Simulation summary

Within r²SCAN, neutral Cu<sub>i</sub> in CuF<sub>6</sub>MgNa in P312 (27 atoms per supercell) is found to have a largest host-atom relaxation distance of 2.043 Å.
Neutral C<sub>i</sub> in C<sub>7</sub>Ta<sub>4</sub>Zr<sub>3</sub> in P1 (42 atoms per supercell) was studied in r²SCAN, where its largest host-atom relaxation distance equals 0.450 Å.
A neutral La interstitial in LaZr2Ga2 in I4/mmm (25-atom cell) was studied in r²SCAN, where its largest host-atom relaxation distance equals 0.794 Å.
Neutral Li<sub>i</sub> in Co<sub>2</sub>Se<sub>3</sub>Ti in P2<sub>1</sub>/m (24 atoms per supercell) was studied in r2SCAN+rVV10, where its largest host-atom relaxation distance equals 0.124 Å.